DFT results

Fe<sub>3</sub>Pd<sub>13</sub> [P4/mmm], element: N
functional: r2SCAN
average binding energy of interstitial N: -1.04 eV
volume expansion upon N insertion: 6.9 %
nitrogen uptake in atoms per formula unit: 2
energy of the N-filled structure relative to competing phases: 129 meV atom⁻¹
magnitude of the volume change per added N atom: 8.02 Å3

Pd [Fm-3m], element: N
functional: r2SCAN
average binding energy of interstitial N: -1.82 eV
volume expansion upon N insertion: 60.0 %
energy of the N-filled structure relative to competing phases: 916 meV atom⁻¹
magnitude of the volume change per added N atom: 8.99 Å3